{"formula": "hexagonal La2O3", "sg": "P-3m1", "case": "F on O's site next to Si on La's site, charge +1, spin 1/2, on the O site with 6 La at a mean 2.73 Å, about C1 symmetry, nucleus: La with 7 O at 2.40 to 2.86 Å, 3.8 Å from the atom with the most spin", "xc": "hybrid DFT (HSE06)", "remark": "hardly checked against measurements for such a metal; this charge is never the stable one; the cell is far too small for this state; the orbital term is left out, and may be large; the isotropic part lacks core polarization", "principal ¹³⁹La hyperfine coupling of smallest magnitude [MHz]": 23.0, "intermediate-magnitude principal value of the ¹³⁹La hyperfine tensor [MHz]": 24.4, "largest-magnitude principal value of the ¹³⁹La hyperfine tensor [MHz]": 55.5}